DFT results

Sr2Sn2AsP in Pm
functional: vdW-DF2
remark: doubtful
E_mix (ref. SrSnAs and SrSnP, both Cmcm): 7.287 meV atom⁻¹